Simulation summary

BaCN2 (barium carbodiimide) (R-3m)
functional: r2SCAN
calculated direct gap E_g^dir: 4.19 eV

UV30C30H (R-3)
functional: r2SCAN
magnetic moment: 0.00 Bohr magnetons per atom

Pd4NaSi4 (I4/m)
functional: r2SCAN
mass density: 5.71 g/cc
E_coh: 4.37 eV/atom
Fermi-level density of states: 0.271 per eV per atom

In5Ru8Hf5 (C2/m)
functional: r2SCAN
mass density: 11.75 g/cc
signed distance to the hull of all other phases (positive above): 75 meV/atom
E_coh: 5.75 eV/atom
Fermi-level density of states: 0.34 per eV per atom